DFT results

crystal & symmetry & theory & result \\
\hline
Rh4Ni4Fe & #139 & r²SCAN & R at λ = 450 nm 66 %; R at λ = 550 nm 69 %; R at λ = 633 nm 72 %; R at λ = 650 nm 72 % \\
Pd5Sr15O24 & #5 & HSE & theoretical band gap 2.82 eV \\